DFT results

We ran PET-OMat-S+D3(BJ) (machine-learned potential) on monoclinic TaBiBr$_{8}$ in P2/m, monoclinic and found that its E$_{form}$ is -1.04 eV atom⁻¹.
When tetragonal LiInS in P4/mmm, tetragonal is calculated with MACE-MPA-0 (machine-learned potential) (remark: without LO-TO splitting), the maximum zone-center phonon frequency (no LO-TO splitting) is 299 cm-1.
When cubic Al$_{2}$PtCo in Fm-3m, cubic is calculated with DFT-PBE, the Debye temperature Θ$_{D}$ from the average sound velocity is 398.5 K.
When GeSiO4 in P1 (C2 order with 75% unlike pairs) is calculated with PBE+D3, the calculated bandgap energy is 3.97 eV.
We ran DFT-PBEsol on trigonal Zn$_{2}$MgTe$_{3}$ in P3m1, trigonal (+0.8% biaxial strain in the (11-20) plane) and found that its average volume per atom is 30.0 Å3/atom.
We ran DFT-HSE06 on delta-hafnium nitride and found that its calculated bandgap energy is 0.00 eV. In experiments on it, the band gap is 0 eV (a metal, no gap).
We ran DFT-PBE on orthorhombic Al$_{2}$LuLaO$_{6}$ in Pmma, orthorhombic (-2.4% biaxial strain in the (010) plane) and found that its average volume per atom is 10.3 Å3/atom.
When a two-dimensional structure of GaCuBr$_{4}$ (+2% biaxial strain in its plane) is calculated with DFT-PBEsol, the average nearest-neighbor distance ⟨d$_{NN}$⟩ is 2.549 angstrom, the thickness d from the bottommost to the topmost atom is 2.978 angstrom, the min. Br–1NN distance is 2.475 angstrom and the largest Br–ligand distance in the first coordination shell is 2.692 angstrom.
When tetragonal Sn$_{2}$PbBaO$_{6}$ in P4/mmm, tetragonal (-0.5% uniaxial strain along [100]) is calculated with DFT-PBEsol, the average volume per atom is 13.8 Å3/atom.
When monoclinic ordered ZnS$_{0.6}$Se$_{0.4}$ in Cm, monoclinic (+1% uniaxial strain along [001]) is calculated with DFT-PBE, the direction-averaged hole mass m$_{h}$ (harmonic mean) is 0.308 m_0, the energy relative to the unstrained structure is 0.637 meV atom⁻¹ and the uniaxial stress (+ tensile, − compressive) is 1.029 GPa.
When CuPt-ordered InSb$_{0.5}$As$_{0.5}$ in R3m, rhombohedral is calculated with DFT-PBEsol, the N(E) within ~0.2 eV of E$_{F}$ is 0.035 states/eV per atom and the energy relative to the I-42d phase is 15.96 meV atom⁻¹.
When trigonal NiCoRuSi$_{6}$ in P3m1, trigonal is calculated with MACE-MPA-0 (machine-learned potential), the lowest optical-branch frequency at the BZ center (negative for an imaginary mode) is 71.97 cm-1.
We ran DFT-PBE on rhombohedral ordered Cd$_{0.5}$Hg$_{0.5}$Se$_{0.5}$Te$_{0.5}$ in R3m, rhombohedral (+3% biaxial strain in the (0001) plane) and found that its lattice parameter a is 4.690 angstrom, its c-axis length is 21.78 angstrom, its ρ$_{calc}$ is 6.239 g/cm^3, its average nearest-neighbor distance ⟨d$_{NN}$⟩ is 2.781 angstrom, its min. Se–1NN distance is 2.728 angstrom and its largest Se–ligand distance in the first coordination shell is 2.797 angstrom.
We ran DFT-r2SCAN on cubic lanthanum ferrite in Pm-3m, cubic and found that its N(E) within ~0.2 eV of E$_{F}$ is 0.320 states/eV per atom, its spin polarization around the Fermi energy is -42.02 % and its highest spin moment of any atom is 3.382 μ_B. Experimentally, LaFeO3 (Pnma) has an ordered moment of 4.6 μB (for Fe).
We ran rigid-ion Morse (force field) on orthorhombic ZrSi$_{3}$O$_{8}$ in Immm, orthorhombic and found that its average volume per atom is 9.5 Å3/atom.
We ran PET-OMAD-S (machine-learned potential) on Pt2GeSi in Pmma (+2% biaxial strain in the (001) plane, other dimensions held) and found that its energy relative to the unstrained structure is 12.95 meV atom⁻¹ and its mean in-plane stress (negative in compression) is 6.530 GPa.